Simulation summary

* chlorine transfer from SiClI2* to the Sc/Si-terminated ScSi(010) surface (c < a < b axis convention) to give SiI2* and Cl*: r2SCAN+rVV10//rev-vdW-DF2 (remark: the same calculation in rev-vdW-DF2 missed its lab check; a reactant or product has no intact minimum; further bonds break past the saddle) forward barrier Ea,fwd, referenced to the adsorbed reactant 0.52 eV
* dissociation of adsorbed CH3OH into CH2OH* and H* on Rh(111) bearing 1.3 hexafluoroacetylacetonate per nm², 1.57 nm² cell, hfac: hexafluoroacetylacetonate: optB88-vdW//rev-vdW-DF2 (remark: the same calculation in rev-vdW-DF2 missed its lab check on clean surfaces' barriers) forward barrier Ea,fwd, referenced to the adsorbed reactant 0.89 eV, activation energy of the reverse reaction from the separately adsorbed products 0.75 eV
* reaction Ir(C2H4)2(Cp)* → Ir(C2H4)(Cp)* + C2H4* on Ir(211) precovered with 7.7 CO per nm², cell cross-section 1.82 nm^2: rev-vdW-DF2 (remark: this method missed its lab check on clean surfaces' barriers) forward barrier Ea,fwd, referenced to the adsorbed reactant 0.06 eV
* transformation of surface-bound Hf(NH3)Br4 into surface-bound Hf(HBr)(NH2)Br3 on the hafnium/nitrogen-terminated (100) face of HfN: rev-vdW-DF2 (remark: this method missed its lab check) forward barrier Ea,fwd, referenced to the adsorbed reactant 1.62 eV